DFT results

| crystal | space group | method | result |
|---|---|---|---|
| ScV2O4 | I41/amd | r2SCAN+U | σ_abs/V for a small spherical nanoparticle in water at λ = 400–700 nm 2.2 μm²/μm³; σ_abs/V for a small spherical nanoparticle in water at λ = 700–1350 nm 1.2 μm²/μm³ |
| La3ZnGa2 | P-3m1 | r2SCAN | ħω_p (intraband, unscreened) 2.91 eV; lowest plasmon energy ħω_pl 12.29 eV; negative of the ratio of the real to the imaginary part of the permittivity at 633 nm 0.07; absorptance averaged over the solar spectrum in the opaque limit 39 %; visible light transmittance of a 10 nm film 18 %; bandwidth of hyperbolic dispersion 0.00 eV |
| Ti2AuAl2 | P4/mbm | r2SCAN | ħω_p (intraband, unscreened) 2.37 eV; smallest principal Drude plasma energy ħω_p 1.83 eV; lowest plasmon energy ħω_pl 14.48 eV; absorptance averaged over the solar spectrum in the opaque limit 47 %; visible light transmittance of a 10 nm film 23 %; bandwidth of hyperbolic dispersion 0.05 eV |
| BaRu2Sb2 | I4/mmm | r2SCAN+rVV10 | compression modulus 67 GPa |
| C9H8Cl3NO2 | P-1 | r2SCAN+rVV10 | avg. Bader charge (C) 0.33 e; avg. Bader charge (H) 0.19 e; avg. Bader charge (O) -1.25 e; avg. Bader charge (N) -1.26 e; avg. Bader charge (Cl) -0.23 e |
| Rb2BeO2 | C2/m | r2SCAN | number of electrons in occupied 4p states per Rb atom 5.9; VBM-referenced center of mass of the occupied Rb 4p partial DOS -10.30 eV; number of electrons in occupied 2p states per O atom 5.2; VBM-referenced center of mass of the occupied O 2p partial DOS -1.39 eV |
| C7H6MnN4O2 | P2_1/c | r2SCAN+rVV10 | nearest-neighbour bond length d(N–H) 1.02 Å; nearest-neighbour bond length d(C–H) 1.08 Å; shortest N–N distance 1.17 Å; nearest-neighbour bond length d(C–O) 1.27 Å; shortest C–C distance 1.38 Å; nearest-neighbour bond length d(Mn–O) 2.06 Å |
| NiPd2Cu3 | P4/mmm | r2SCAN | formation energy -0.04 eV per atom |
| Mg2TiTa2O8 | C2/c | r2SCAN+U | valence-band separation Ev1 − Ev2 within the VBM spin channel 0.02 eV |
| RbSn2VF8 | P-1 | r2SCAN+U+rVV10 | EFG Vzz (Rb) 6.71 ×10²¹ V/m²; ηQ(Rb) 0.51; absolute value of the nuclear quadrupole coupling constant of rubidium 21.7 MHz; highest NQR transition frequency for Rb 11.3 MHz; EFG Vzz (Sn) -18.0 ×10²¹ V/m²; ηQ(Sn) 0.22 |
| Y3Al5 | Cmcm | r2SCAN | mean atomic volume 22.1 Å³ per atom |
| TaVO4 | Cmmm | r2SCAN+U | largest on-site spin moment (sphere-integrated) 1.54 Bohr magnetons |